[rev-vdW-DF2] reaction Al(iPr-amd)(C2H5)* → Al(iPr-amd)* + C2H5* on Al/Cu-terminated θ-CuAl2(101), iPr-amd: N,N'-diisopropylacetamidinate (remark: this method missed its lab check): activation barrier from the adsorbed reactant = 0.86 eV
[r2SCAN+rVV10] substrate-free TiO₂ film (tetragonal rutile, P42/mnm) with (100) orientation and 6 layers of cations, 2×2 cell, 3 O replaced by 2 N, done 1 times on each face per 54 Å² (remark: not checked against measurements): mean bond length of N bound to 3 cations (at the face with the lower vacuum level) = 1.89 Å, mean Bader charge of N bound to 3 cations (at the face with the lower vacuum level) = -1.36 e, mean bond length of O bound to 2 cations (at the face with the lower vacuum level) = 1.83 Å, mean Bader charge of O bound to 2 cations (at the face with the lower vacuum level) = -1.10 e, mean bond length of O bound to 3 cations (at the face with the lower vacuum level) = 2.00 Å, mean Bader charge of O bound to 3 cations (at the face with the lower vacuum level) = -1.20 e
[HSE06 ΔSCF on r2SCAN+rVV10 geometries] aminated monoclinic HfO2(001), with 3.8 bridging NH2 and 3.8 bridging OH per nm², C atom (bonded to 2 C and O) of intact adsorbed hexafluoroacetylacetone (enol), coverage 0.95 per nm² (remark: not checked against measurements; the surface is metastable, as it has a lower form; at best metastable, as a reacted form is lower; a bond of the surface opens): core-level C 1s binding-energy shift (relative to C bonded to O and 2 C in gaseous Hhfac, 1.31, 1.36 and 1.52 Å from its heavy neighbours) = -3.14 eV
[harmonic transition-state theory on r2SCAN+rVV10//rev-vdW-DF2] reaction Sc(cyclo[CCHCHCHCH])* → Sc* + cyclo[CCHCHCHCH]* on Sc/Si-terminated ScSi(010) (axes c < a < b) (remark: the same calculation in rev-vdW-DF2 missed its lab check on barriers; the saddle has no imaginary mode on a rigid slab; DFT didn't follow the whole path): log10 of the forward rate constant in s⁻¹ (200 °C) = -8.8, log10 of the forward rate constant in s⁻¹ (300 °C) = -5.1, log10 of the forward rate constant in s⁻¹ (400 °C) = -2.4, log10 of the backward rate constant in s⁻¹ (300 °C, per site at unit coverages) = 9.1